DFT results

As measured, unstrained CaF2 (fluorite, Fm-3m) has a smallest direct gap of 11.7 eV (single crystal, Γ15-Γ1 interband transition, above exciton peak, reflection spectra). According to revPBE0, CaF2 [Fm-3m] (+1% biaxial strain in the (110) plane) has a calculated smallest direct gap of 10.62 eV.
According to GGA-PBEsol, Cs2Al2P2S [#12] has a calculated smallest direct gap of 1.970 eV.
According to GLLB-SC, Hf2GePtS8 [#12] has a calculated smallest direct gap of 1.280 eV.
Experimentally, unstrained Zn2TiO4 (cubic inverse spinel, Fd-3m) has an optical gap of 3.44 eV (direct Tauc plot, phase assigned within multiphase powder, diffuse reflectance Tauc plot). According to HSE06 hybrid DFT, zinc orthotitanate (Zn2TiO4) [#12] (in the Zn2HfO4 lattice) has a calculated smallest direct gap of 3.823 eV.